Computed values

Formula; Symmetry; System; Theory; Remark; Result
Mg₂TiGeO₆; R3; biaxially strained by +1% in the (0001) plane, cell otherwise fixed; rigid-ion Morse (force field); -; "ΔE vs. the undeformed cell 3.006 meV/atom; direction-averaged in-plane stress σ_ip (positive for tension) 4.623 GPa"
cubic K2SiF6; Fm-3m; +3% biaxial strain in the (001) plane, other dimensions held; PET-OMat-S (machine-learned potential); -; "ΔE vs. the undeformed cell 3.732 meV/atom; direction-averaged in-plane stress σ_ip (positive for tension) 1.179 GPa"
Al₂B₃N₂P₃; Cm; under uniaxial strain of -1.5% in the [010] direction; MACE-MPA-0 (machine-learned potential); -; "ΔE vs. the undeformed cell 1.170 meV/atom; stress along the uniaxial loading direction (positive for tension) -1.997 GPa"
orthorhombic NiSi; Pnma; under uniaxial strain of +1% in the [010] direction; GFN1-xTB (tight binding); doubtful: it relaxed to a cell whose proportions differ from the given one's by over 8%; "ΔE vs. the undeformed cell 0.367 meV/atom; stress along the uniaxial loading direction (positive for tension) 0.478 GPa"